* a-In–Ga–Zn–O with cation ratio In:Ga:Zn = 4:2:3, O atom (neighbours Ga at 1.88 Å (which has 4 O), Ga at 1.97 Å (2 O), In at 2.12 Å (5 O), Zn at 2.31 Å (4 O); 2.64 Å from the defect) at an O vacancy holding one H (charge 0; as H on metal; the missing O was bonded to 1 In, 1 Ga and 1 Zn; nearest metals Ga at 2.1 Å, Zn at 2.2 Å, In at 2.5 Å, Zn at 3.0 Å and Zn at 3.5 Å): DFT-r2SCAN (remark: not checked against measurements; a learned potential made the glass; it may ionize in a larger cell; this form is never the stable one in HSE06) ¹⁷O a$_{iso}$ -35.9 MHz, ¹⁷O hyperfine coupling A$_{xx}$ (smallest-magnitude principal value) -26.2 MHz, intermediate-magnitude ¹⁷O A-tensor principal component -26.8 MHz, oxygen-17 principal hyperfine parameter A of largest magnitude -54.6 MHz
* gallium zinc oxide (amorphous, 2 Ga per 1 Zn), O atom (neighbours Ga at 1.86 Å (which has 4 O), Ga at 1.89 Å (3 O), Zn at 1.98 Å (4 O); 3.79 Å from the defect) at an O vacancy holding one H (charge 0; as H on metal; the missing O was bonded to 2 Ga and 1 Zn; nearest metals Ga at 1.8 Å, Ga at 1.9 Å, Zn at 3.3 Å, Ga at 3.3 Å and Ga at 3.3 Å): LAK on r2SCAN geometries (remark: not checked against measurements; a learned potential made the glass; the structure isn't a minimum in HSE06; it may ionize in a larger cell; this form is never the stable one in HSE06) ¹⁷O a$_{iso}$ -95.0 MHz, ¹⁷O hyperfine coupling A$_{xx}$ (smallest-magnitude principal value) -84.0 MHz, intermediate-magnitude ¹⁷O A-tensor principal component -84.0 MHz, oxygen-17 principal hyperfine parameter A of largest magnitude -116 MHz